{"formula": "rhombohedral CaSrS₂O₈", "sg": "R3̄, No. 148", "case": "uniaxial [0001] strain of +0.8%", "xc": "LAK", "calculated band gap [eV]": 6.8}
{"formula": "orthorhombic In₃B₃N₄P₂", "sg": "Amm2, No. 38", "case": "under 5 GPa pressure", "xc": "r²SCAN+D3(BJ)", "longest N–neighbour distance in the first coordination sphere [angstrom]": 1.585, "volumetric strain [%]": -10.30}